Simulation summary

CaIr4Ge6 in I-42m
functional: DFT-r2SCAN
per-atom electron population of the occupied Ir(5d) states: 8.1
mean energy of the filled iridium 5d states measured from the Fermi level: -3.74 eV
per-atom electron population of the occupied Ge(4s) states: 1.5
mean energy of the filled germanium 4s states measured from the Fermi level: -9.35 eV
per-atom electron population of the occupied Ge(4p) states: 2.7
mean energy of the filled germanium 4p states measured from the Fermi level: -4.12 eV

C6H4O2NCl in P-1
functional: r2SCAN+rVV10
per-atom electron population of the occupied C(2p) states: 2.6
C 2p-band center vs. VBM (occupied states): -5.00 eV
per-atom electron population of the occupied H(1s) states: 0.6
H 1s-band center vs. VBM (occupied states): -5.85 eV
per-atom electron population of the occupied O(2p) states: 4.7
O 2p-band center vs. VBM (occupied states): -3.20 eV

Ca$_2$NiP$_2$ in C2/m, no. 12
functional: DFT-r2SCAN
per-atom electron population of the occupied Ni(3d) states: 9.0
mean energy of the filled nickel 3d states measured from the Fermi level: -1.94 eV
per-atom electron population of the occupied P(3p) states: 4.4
mean energy of the filled phosphorus 3p states measured from the Fermi level: -2.93 eV

K$_4$Ag$_2$AsP in Amm2, no. 38
functional: r2SCAN+rVV10
per-atom electron population of the occupied K(3p) states: 6.0
K 3p-band center vs. VBM (occupied states): -14.54 eV
per-atom electron population of the occupied Ag(4d) states: 9.8
Ag 4d-band center vs. VBM (occupied states): -4.08 eV
per-atom electron population of the occupied As(4s) states: 1.7
As 4s-band center vs. VBM (occupied states): -9.59 eV

K$_4$Mn$_2$O$_7$ in C2/m, no. 12
functional: r2SCAN+U
per-atom electron population of the occupied K(3p) states: 6.0
K 3p-band center vs. VBM (occupied states): -12.49 eV
per-atom electron population of the occupied Mn(3d) states: 4.8
Mn 3d-band center vs. VBM (occupied states): -4.29 eV
per-atom electron population of the occupied O(2p) states: 4.9
O 2p-band center vs. VBM (occupied states): -2.75 eV

NaSe2 in I-42d
functional: r2SCAN+rVV10
per-atom electron population of the occupied Se(4p) states: 4.4
Se 4p-band center vs. VBM (occupied states): -2.37 eV

Mg$_2$NiAs$_2$ in P6$_3$/mmc, no. 194
functional: DFT-r2SCAN
per-atom electron population of the occupied Ni(3d) states: 8.9
mean energy of the filled nickel 3d states measured from the Fermi level: -2.10 eV
per-atom electron population of the occupied As(4s) states: 1.8
mean energy of the filled arsenic 4s states measured from the Fermi level: -11.40 eV
per-atom electron population of the occupied As(4p) states: 4.5
mean energy of the filled arsenic 4p states measured from the Fermi level: -3.41 eV

Zn$_4$Ta$_2$O$_9$ in P-3c1, no. 165
functional: DFT-r2SCAN
per-atom electron population of the occupied Zn(3d) states: 9.9
Zn 3d-band center vs. VBM (occupied states): -4.36 eV
per-atom electron population of the occupied Ta(5d) states: 2.4
Ta 5d-band center vs. VBM (occupied states): -3.98 eV
per-atom electron population of the occupied O(2p) states: 5.1
O 2p-band center vs. VBM (occupied states): -2.79 eV

KLiZrTe$_3$ in P2$_1$/m, no. 11
functional: r2SCAN+rVV10
per-atom electron population of the occupied K(3p) states: 6.0
K 3p-band center vs. VBM (occupied states): -14.11 eV
per-atom electron population of the occupied Zr(4d) states: 2.7
per-atom electron population of the occupied Te(5s) states: 1.8
Te 5s-band center vs. VBM (occupied states): -10.50 eV
per-atom electron population of the occupied Te(5p) states: 4.8

Sc3IrIn3Si2 in P-62m
functional: DFT-r2SCAN
per-atom electron population of the occupied Sc(3d) states: 1.9
mean energy of the filled scandium 3d states measured from the Fermi level: -2.26 eV
per-atom electron population of the occupied Ir(5d) states: 8.1
mean energy of the filled iridium 5d states measured from the Fermi level: -2.99 eV
per-atom electron population of the occupied In(5s) states: 1.0
mean energy of the filled indium 5s states measured from the Fermi level: -7.01 eV

Co$_2$Ta$_9$S$_6$ in P-62m, no. 189
functional: DFT-r2SCAN
per-atom electron population of the occupied Co(3d) states: 7.7
mean energy of the filled cobalt 3d states measured from the Fermi level: -2.67 eV
per-atom electron population of the occupied Ta(5d) states: 4.0
mean energy of the filled tantalum 5d states measured from the Fermi level: -3.03 eV
per-atom electron population of the occupied S(3p) states: 4.4
mean energy of the filled sulfur 3p states measured from the Fermi level: -5.14 eV

Pd$_8$AuSn$_6$ in R-3, no. 148
functional: DFT-r2SCAN
per-atom electron population of the occupied Sn(5p) states: 2.5
mean energy of the filled tin 5p states measured from the Fermi level: -3.47 eV

Co$_3$Sb(PO$_4$)$_4$ in Pm, no. 6
functional: r2SCAN+U
per-atom electron population of the occupied Co(3d) states: 7.0
Co 3d-band center vs. VBM (occupied states): -3.55 eV
per-atom electron population of the occupied Sb(5s) states: 0.8
Sb 5s-band center vs. VBM (occupied states): -11.36 eV
per-atom electron population of the occupied Sb(5p) states: 1.1
Sb 5p-band center vs. VBM (occupied states): -7.91 eV

BaCdPuO$_5$ in C2/c, no. 15
functional: r2SCAN+U
per-atom electron population of the occupied Ba(5p) states: 5.9
Ba 5p-band center vs. VBM (occupied states): -10.86 eV
per-atom electron population of the occupied Cd(4d) states: 9.9
Cd 4d-band center vs. VBM (occupied states): -7.20 eV
per-atom electron population of the occupied Pu(6d) states: 1.6
Pu 6d-band center vs. VBM (occupied states): -3.42 eV

monoclinic AuTe₂F in Cm, no. 8
functional: r2SCAN+rVV10
per-atom electron population of the occupied Au(5d) states: 9.5
mean energy of the filled gold 5d states measured from the Fermi level: -5.00 eV
per-atom electron population of the occupied Te(5s) states: 1.9
mean energy of the filled tellurium 5s states measured from the Fermi level: -11.63 eV
per-atom electron population of the occupied Te(5p) states: 3.8
mean energy of the filled tellurium 5p states measured from the Fermi level: -3.47 eV

V$_3$CSb in Cmcm, no. 63
functional: DFT-r2SCAN
per-atom electron population of the occupied Sb(5p) states: 3.6
mean energy of the filled antimony 5p states measured from the Fermi level: -4.36 eV